First-principles data

With r2SCAN+rVV10, we obtain for ordered Y3RhTe1.5S0.5 in C2/m, No. 12 a bare Drude plasma energy of 2.39 eV, a minimum Drude plasma frequency over polarization directions of 2.19 eV, a lowest plasmon energy ħω_pl of 14.98 eV, a solar absorptance α_s (opaque) of 60 %, a daylight transmittance of a 10 nm film of 42 % and a bandwidth of hyperbolic dispersion of 0.00 eV.
Calculations on PrB4 in P4/mbm with r²SCAN yield a bare Drude plasma energy of 2.92 eV, a minimum Drude plasma frequency over polarization directions of 2.60 eV, a lowest plasmon energy ħω_pl of 17.36 eV, a solar absorptance α_s (opaque) of 51 %, a daylight transmittance of a 10 nm film of 50 % and a bandwidth of hyperbolic dispersion of 0.00 eV.
Calculations on CaRuAl4Si2 in P4/mmm, No. 123 with r²SCAN yield a bare Drude plasma energy of 3.87 eV, a minimum Drude plasma frequency over polarization directions of 3.81 eV, a lowest plasmon energy ħω_pl of 16.19 eV, a solar absorptance α_s (opaque) of 47 %, a daylight transmittance of a 10 nm film of 25 % and a bandwidth of hyperbolic dispersion of 0.00 eV.
Calculations on HfNb2In in Imm2, No. 44 with r²SCAN yield a bare Drude plasma energy of 3.70 eV, a minimum Drude plasma frequency over polarization directions of 2.94 eV, a lowest plasmon energy ħω_pl of 16.81 eV, a plasmonic figure of merit −ε′/ε″ at 633 nm of 0.16, a solar absorptance α_s (opaque) of 41 % and a daylight transmittance of a 10 nm film of 24 %.
With r²SCAN, we obtain for Y4Cu2AgAl in R-3m, No. 166 a bare Drude plasma energy of 3.44 eV, a minimum Drude plasma frequency over polarization directions of 3.30 eV, a lowest plasmon energy ħω_pl of 12.11 eV, a plasmonic figure of merit −ε′/ε″ at 633 nm of 0.06, a solar absorptance α_s (opaque) of 45 % and a daylight transmittance of a 10 nm film of 36 %.
Calculations on CuAl in P4/mmm with r²SCAN yield a bare Drude plasma energy of 7.58 eV, a minimum Drude plasma frequency over polarization directions of 7.15 eV, a lowest plasmon energy ħω_pl of 16.88 eV, a plasmonic figure of merit −ε′/ε″ at 633 nm of 0.86, a solar absorptance α_s (opaque) of 23 % and a daylight transmittance of a 10 nm film of 14 %.
Calculations on Y3Mg3Ir2Cu in P-62m, No. 189 with r²SCAN yield a bare Drude plasma energy of 3.31 eV, a minimum Drude plasma frequency over polarization directions of 2.72 eV, a lowest plasmon energy ħω_pl of 13.09 eV, a plasmonic figure of merit −ε′/ε″ at 633 nm of 0.34, a solar absorptance α_s (opaque) of 37 % and a daylight transmittance of a 10 nm film of 23 %.
With r²SCAN, we obtain for ScHfW4 in F-43m, No. 216 a bare Drude plasma energy of 4.18 eV, a lowest plasmon energy ħω_pl of 20.18 eV, a solar absorptance α_s (opaque) of 39 %, a daylight transmittance of a 10 nm film of 12 % and a ⟨ε_2^inter⟩ (800–2500 nm) of 44.
With r²SCAN, we obtain for Y2Rh2In3 in C2/m, No. 12 a bare Drude plasma energy of 3.90 eV, a minimum Drude plasma frequency over polarization directions of 3.40 eV, a lowest plasmon energy ħω_pl of 12.75 eV, a solar absorptance α_s (opaque) of 44 %, a daylight transmittance of a 10 nm film of 30 % and a bandwidth of hyperbolic dispersion of 0.00 eV.
With r²SCAN, we obtain for HfTiZn2 in Fm-3m a bare Drude plasma energy of 1.93 eV, a lowest plasmon energy ħω_pl of 15.72 eV, a solar absorptance α_s (opaque) of 45 %, a daylight transmittance of a 10 nm film of 23 % and a ⟨ε_2^inter⟩ (800–2500 nm) of 33.
With r²SCAN, we obtain for BaYPt10 in Pmmm, No. 47 a bare Drude plasma energy of 4.71 eV, a minimum Drude plasma frequency over polarization directions of 4.05 eV, a lowest plasmon energy ħω_pl of 22.79 eV, a plasmonic figure of merit −ε′/ε″ at 633 nm of 0.39, a solar absorptance α_s (opaque) of 34 % and a daylight transmittance of a 10 nm film of 21 %.
With r²SCAN, we obtain for Ni2IrB in Cmcm a bare Drude plasma energy of 3.97 eV, a minimum Drude plasma frequency over polarization directions of 3.65 eV, a lowest plasmon energy ħω_pl of 23.06 eV, a plasmonic figure of merit −ε′/ε″ at 633 nm of 0.40, a solar absorptance α_s (opaque) of 34 % and a daylight transmittance of a 10 nm film of 22 %.
Calculations on Zr2NiN in Cmcm with r²SCAN yield a bare Drude plasma energy of 3.92 eV, a minimum Drude plasma frequency over polarization directions of 3.26 eV, a lowest plasmon energy ħω_pl of 14.45 eV, a solar absorptance α_s (opaque) of 47 %, a daylight transmittance of a 10 nm film of 29 % and a bandwidth of hyperbolic dispersion of 0.00 eV.
Calculations on BaCa4Au5 in P4/mmm with r²SCAN yield a bare Drude plasma energy of 5.11 eV, a minimum Drude plasma frequency over polarization directions of 4.39 eV, a lowest plasmon energy ħω_pl of 10.44 eV, a plasmonic figure of merit −ε′/ε″ at 633 nm of 1.0, a solar absorptance α_s (opaque) of 34 % and a daylight transmittance of a 10 nm film of 58 %.
Calculations on CaAgAu in Imm2 with r²SCAN yield a bare Drude plasma energy of 5.07 eV, a minimum Drude plasma frequency over polarization directions of 4.46 eV, a lowest plasmon energy ħω_pl of 8.42 eV, a plasmonic figure of merit −ε′/ε″ at 633 nm of 0.59, a solar absorptance α_s (opaque) of 34 % and a daylight transmittance of a 10 nm film of 34 %.
Calculations on Mg2Au8Zn in Immm, No. 71 with r²SCAN yield a bare Drude plasma energy of 6.23 eV, a minimum Drude plasma frequency over polarization directions of 5.37 eV, a plasmonic figure of merit −ε′/ε″ at 633 nm of 2.1, a solar absorptance α_s (opaque) of 21 %, a daylight transmittance of a 10 nm film of 35 % and a bandwidth of hyperbolic dispersion of 0.00 eV.
With r2SCAN+rVV10, we obtain for AuInSb2 in P2/m, No. 10 a bare Drude plasma energy of 6.08 eV, a minimum Drude plasma frequency over polarization directions of 4.59 eV, a lowest plasmon energy ħω_pl of 13.54 eV, a plasmonic figure of merit −ε′/ε″ at 633 nm of 0.74, a solar absorptance α_s (opaque) of 23 % and a daylight transmittance of a 10 nm film of 14 %.
Calculations on Ca3Au3Si in C2/m with r²SCAN yield a bare Drude plasma energy of 3.35 eV, a minimum Drude plasma frequency over polarization directions of 1.86 eV, a lowest plasmon energy ħω_pl of 11.64 eV, a plasmonic figure of merit −ε′/ε″ at 633 nm of 0.36, a solar absorptance α_s (opaque) of 41 % and a daylight transmittance of a 10 nm film of 38 %.
With r²SCAN, we obtain for Cu5Ge in R32, No. 155 a bare Drude plasma energy of 6.39 eV, a lowest plasmon energy ħω_pl of 14.46 eV, a plasmonic figure of merit −ε′/ε″ at 633 nm of 1.1, a solar absorptance α_s (opaque) of 25 %, a daylight transmittance of a 10 nm film of 28 % and a bandwidth of hyperbolic dispersion of 0.00 eV.
Calculations on ScZrZn4 in F-43m, No. 216 with r²SCAN yield a bare Drude plasma energy of 3.98 eV, a lowest plasmon energy ħω_pl of 13.96 eV, a plasmonic figure of merit −ε′/ε″ at 633 nm of 0.59, a solar absorptance α_s (opaque) of 39 %, a daylight transmittance of a 10 nm film of 35 % and a ⟨ε_2^inter⟩ (800–2500 nm) of 45.
Calculations on TiPd3In2 in P4/mmm, No. 123 with r²SCAN yield a bare Drude plasma energy of 4.38 eV, a minimum Drude plasma frequency over polarization directions of 2.45 eV, a lowest plasmon energy ħω_pl of 12.19 eV, a plasmonic figure of merit −ε′/ε″ at 633 nm of 0.34, a solar absorptance α_s (opaque) of 40 % and a daylight transmittance of a 10 nm film of 29 %.
Calculations on FrRu2O8 in R-3m with r²SCAN yield a bare Drude plasma energy of 0.75 eV, a lowest plasmon energy ħω_pl of 0.53 eV, an optical transparency window width ΔE above the plasmon of 2.46 eV, a solar absorptance α_s (opaque) of 84 %, a daylight transmittance of a 10 nm film of 93 % and a bandwidth of hyperbolic dispersion of 0.02 eV.
With r²SCAN, we obtain for Mn2Au5 in C2/m a bare Drude plasma energy of 4.91 eV, a minimum Drude plasma frequency over polarization directions of 4.55 eV, a plasmonic figure of merit −ε′/ε″ at 633 nm of 0.35, a solar absorptance α_s (opaque) of 36 %, a daylight transmittance of a 10 nm film of 21 % and a ⟨ε_2^inter⟩ (800–2500 nm) of 42.
With r²SCAN, we obtain for YIr2Si2 in P4/nmm, No. 129 a bare Drude plasma energy of 4.09 eV, a minimum Drude plasma frequency over polarization directions of 2.30 eV, a lowest plasmon energy ħω_pl of 20.20 eV, a plasmonic figure of merit −ε′/ε″ at 633 nm of 0.05, a solar absorptance α_s (opaque) of 45 % and a daylight transmittance of a 10 nm film of 30 %.